[GGA-PBEsol] Mg2Pb2SnS5 in R3m, rhombohedral, uniaxial [0001] strain of -1.2%: energy relative to the unstrained cell = 0.722 meV/atom, uniaxial stress, positive in tension = -0.864 GPa
[CHGNet 0.3.0 (machine-learned potential)] ordered ZnSe0.5Te0.5 in P-4m2, tetragonal, uniaxial [001] strain of +1.5%: energy relative to the unstrained cell = 0.450 meV/atom, uniaxial stress, positive in tension = 0.295 GPa
[SevenNet-0 (machine-learned potential)] NbRu2Al in Fm-3m, cubic, uniaxial [111] strain of +1.5%: energy relative to the unstrained cell = 0.277 meV/atom, uniaxial stress, positive in tension = 0.765 GPa
[r²SCAN] hexagonal CdTe, under biaxial strain of -0.75% in the (11-20) plane: energy relative to the unstrained cell = 0.890 meV/atom, mean in-plane stress, positive in tension = -0.452 GPa